compound & symmetry & functional & shear modulus [GPa] & Young's modulus [GPa] \\
\hline
triclinic Mg$_2$BeSi$_3$N$_6$ & P1 & r2SCAN meta-GGA & 132 & 325 \\